Computed values

gas-phase reaction GeEt4 + H2S → GeEt3(SH) + C2H6 by transition-state theory on CCSD(T)//PBE0-D3(BJ) (remark: not checked against measurements; the barrier from the reactants' complex may be much higher) → log10 of the rate per molecule in s⁻¹ under 100 Pa of the co-reactant (200 °C) -19.6, log10 of the rate per molecule in s⁻¹ under 100 Pa of the co-reactant (300 °C) -15.6, log10 of the rate per molecule in s⁻¹ under 100 Pa of the co-reactant (400 °C) -12.8
D022-TiGa3 (space group I4/mmm), (110) top surface, current along [1-11], single crystal with fully diffuse surfaces by r2SCAN + a Boltzmann size-effect model (remark: not checked against measurements; its bulk resistivity comes from a calculation that missed its lab check) → thin-film resistivity at 295 K (5 nm thick) 22.7 μΩ cm, thin-film resistivity at 295 K (10 nm thick) 17.7 μΩ cm, thin-film resistivity at 295 K (20 nm thick) 15.0 μΩ cm